{"compound": "O6ScY3", "space_group": "No. 146", "system": "under uniaxial strain of -1.6% in the [0001] direction", "method": "r²SCAN+D3(BJ)-ATM", "electron effective mass [electron masses]": 0.73}
{"compound": "CdMg2S5Zn2", "space_group": "No. 119", "method": "HSE", "computed band gap [eV]": 3.46}
{"compound": "Al2Ga2N7Y3", "space_group": "No. 160", "system": "constrained to the Sc3Ga2Al2N7 lattice", "method": "GGA-PBEsol", "remark": "doubtful: the gap is so narrow that the bands may be crossed or inverted", "computed smallest direct gap [eV]": 0.429}
{"compound": "B1 sodium chloride", "system": "+0.75% equibiaxial strain in (110)", "method": "LDA", "electron effective mass [electron masses]": 0.37}
{"compound": "Ta", "space_group": "Im-3m", "method": "CHGNet 0.3.0 (machine-learned potential)", "longitudinal speed of sound in a polycrystal [km/s]": 3.755, "transverse speed of sound in a polycrystal [km/s]": 1.282, "elastic Debye temperature [K]": 164.6, "experiment": "longitudinal speed of sound 4240 m/s (293 K), transverse speed of sound 2.03 km/s, Debye temperature 231 K (calorimetric, low-temperature limit, normal state)"}
{"compound": "Nb3P4Ta", "space_group": "No. 8", "method": "r²SCAN", "formation energy [eV per atom]": -1.08}
{"compound": "CuPo2Rb2", "space_group": "No. 72", "system": "ε_biax = +1.5% in the (001) plane, all other strains zero", "method": "GGA-PBEsol", "density of states within about 0.2 eV of the Fermi level [states/eV per atom]": 0.869, "energy relative to the unstrained cell [meV/atom]": 1.822, "mean in-plane stress, positive in tension [GPa]": 0.521}
{"compound": "Ag2Au4Bi3", "space_group": "No. 12", "method": "GGA-PBEsol", "bulk modulus [GPa]": 94}
{"compound": "Co7Ir2Ni", "space_group": "No. 156", "system": "at 10 GPa", "method": "GGA-PBEsol", "lattice constant a [Å]": 2.536, "lattice constant c [Å]": 19.73, "density [g/cm³]": 12.93, "mean distance to the nearest neighbour [Å]": 2.416, "shortest distance from Ir to its first shell of neighbours [Å]": 2.536, "longest distance from Ir to its first shell of neighbours [Å]": 2.556}
{"compound": "V2S5 (vanadium pentasulfide)", "space_group": "No. 59", "method": "r²SCAN+D3(BJ)", "hole mass (harmonic mean over directions) [m_e]": 1.089}
{"compound": "Mo5Nb", "space_group": "No. 164", "method": "PET-OMAD-S (machine-learned potential)", "remark": "without LO-TO splitting", "highest zone-center phonon [cm⁻¹]": 240}
{"compound": "S6Sn5", "space_group": "No. 166", "method": "MACE-MPA-0 (machine-learned potential)", "remark": "doubtful: it includes the strain energy of another functional's geometry", "formation energy [eV per atom]": -0.36}
{"compound": "Zr2V2C3N", "space_group": "R-3m", "method": "SCAN+rVV10", "formation energy [eV per atom]": -0.83}
{"compound": "Hg2Mg3Se5", "space_group": "No. 119", "system": "-0.75% equibiaxial strain in (001)", "method": "r²SCAN", "electron effective mass [electron masses]": 0.15}
{"compound": "Al2CuNi3", "space_group": "No. 156", "system": "-2.4% equibiaxial strain in (11-20)", "method": "GGA-PBEsol", "volume [Å³ per atom]": 11.5}
{"compound": "Ti4NbW3Cu4", "space_group": "Pmm2", "method": "r²SCAN", "density of states within about 0.4 eV of the Fermi level [states/eV per atom]": 0.637, "energy relative to the I4mm order [meV/atom]": 2.104}